Boltzmann equation in r2SCAN run on SnGe₂Si (space group I4̄2d, #122), temperature: 300 finished: avg. lattice thermal conductivity (LTC) at room temperature with the r2SCAN meta-GGA = 28.9 W/m·K, κ_lat along the lowest-conductivity axis (T = 300 K, BTE, r²SCAN) = 26.45 W/m·K, lattice thermal conductivity anisotropy ratio κ_max/κ_min at room temperature (BTE, r2SCAN) = 1.14, average phonon linewidth-to-frequency ratio at room temperature from the Boltzmann transport equation with r2SCAN = 0.26 %, ratio of coherence conductivity κc to total lattice thermal conductivity κL at room temperature (BTE with the r2SCAN functional) = 0.56 %
Boltzmann equation in r2SCAN run on B₂AsP (space group I4̄2d, #122), temperature: 300 finished: avg. lattice thermal conductivity (LTC) at room temperature with the r2SCAN meta-GGA = 258.6 W/m·K, κ_lat along the lowest-conductivity axis (T = 300 K, BTE, r²SCAN) = 257.09 W/m·K, lattice thermal conductivity anisotropy ratio κ_max/κ_min at room temperature (BTE, r2SCAN) = 1.02, average phonon linewidth-to-frequency ratio at room temperature from the Boltzmann transport equation with r2SCAN = 0.12 %, ratio of coherence conductivity κc to total lattice thermal conductivity κL at room temperature (BTE with the r2SCAN functional) = 0.09 %
Boltzmann equation in r2SCAN run on LaSmO2Te (space group P3m1), temperature: 300 finished: avg. lattice thermal conductivity (LTC) at room temperature with the r2SCAN meta-GGA = 7.6 W/m·K, κ_lat along the lowest-conductivity axis (T = 300 K, BTE, r²SCAN) = 7.41 W/m·K, lattice thermal conductivity anisotropy ratio κ_max/κ_min at room temperature (BTE, r2SCAN) = 1.08, average phonon linewidth-to-frequency ratio at room temperature from the Boltzmann transport equation with r2SCAN = 2.07 %, ratio of coherence conductivity κc to total lattice thermal conductivity κL at room temperature (BTE with the r2SCAN functional) = 1.81 %
Boltzmann equation in r2SCAN run on YFe₃RhAs₁₂ (space group R3̄, #148), temperature: 300 finished: avg. lattice thermal conductivity (LTC) at room temperature with the r2SCAN meta-GGA = 1.75 W/m·K, κ_lat along the lowest-conductivity axis (T = 300 K, BTE, r²SCAN) = 1.72 W/m·K, lattice thermal conductivity anisotropy ratio κ_max/κ_min at room temperature (BTE, r2SCAN) = 1.04, average phonon linewidth-to-frequency ratio at room temperature from the Boltzmann transport equation with r2SCAN = 2.22 %, ratio of coherence conductivity κc to total lattice thermal conductivity κL at room temperature (BTE with the r2SCAN functional) = 16.78 %